DFT results

trigonal Al2GaAs3 in No. 156
functional: DFT-PBEsol
ΔE_f: -0.4 eV/atom

tetragonal ScGeSbTe4 in No. 119
functional: DFT-PBEsol
ΔE_f: -0.4 eV/atom